When RhNi₂Cu₂Al₅ in P4mm, tetragonal ((001)-plane biaxial strain: +1%) is calculated with SevenNet-l3i5 (machine-learned potential), the V/N is 12.9 Å³ per atom.
When HfNb₂CrC₄ in C2/m, monoclinic is calculated with MACE-MPA-0 (machine-learned potential), the bulk modulus is 268 GPa.
When C₂H₂Cl₄ in P2₁/c, monoclinic (pressurized to 1.5 GPa) is calculated with evGW0@r2SCAN, the calculated band gap is 8.56 eV.
We ran PBEsol on Ta₃Cu₅ in P4/mmm, tetragonal (+2.4% equibiaxial strain in (001), other strain components zero) and found that its density of electronic states g(E) within roughly 0.2 eV on either side of the Fermi level is 0.892 states/eV per atom and its mean biaxial stress (tension positive) is 8.734 GPa.